DFT results

crystal  case  theory  remark  core-level Hf 4f7/2 binding-energy shift (relative to the substrate's own line) [eV]  initial-state part of the Hf 4f7/2 shift (relative to the substrate's own line) [eV]  final-state (screening) part of the Hf 4f7/2 shift (relative to the substrate's own line) [eV]
bare monoclinic HfO2(001)  surface Hf atom (bonded to 5 O and H; 0.9 Å below the adsorbate-free surface's top heavy atom) beside reacted trisilylamine (split into H8NSi3 (on Hf and O) and H (on Hf)), coverage 0.95 per nm²  r2SCAN ΔSCF on r2SCAN+rVV10 geometries  its lab check passed, but had no case like this; the surface is metastable, as it has a lower form; other products may be lower; less sure for a transition metal in a compound  -0.27  -0.38  0.11